r²SCAN gives hexagonal Ga<sub>2</sub>S<sub>3</sub> (P6<sub>1</sub>) (remark: signs depend on the cell's orientation) a linear electrooptic coefficient r33 (electronic only) of 2.51 pm/V, a linear electrooptic coefficient r13 (electronic only) of -0.92 pm/V, a linear electrooptic coefficient r51 (electronic only) of -0.90 pm/V and a linear electrooptic coefficient r41 (electronic only) of 0.00 pm/V.